Calculated properties

| Formula | Space group | Functional | Worst-axis resistivity scaling figure of merit ρ0 × λ [×10⁻¹⁶ Ω m²] |
|---|---|---|---|
| Sr-Ir-In compound SrIr₂In₅ | Immm | r²SCAN | 20.8 |